First-principles data

Crystal, Space group, Theory, Calculated lowest direct bandgap [eV], Directionally averaged hole effective mass (harmonic mean) [m₀], GH [GPa], VRH Young's modulus [GPa], ν_VRH, "Speed of sound (longitudinal, polycrystalline) [km s⁻¹]"
Be2CsI5, No. 5, HSE, 5.100, 1.002, 5.15, 12.70, 0.234, 1.909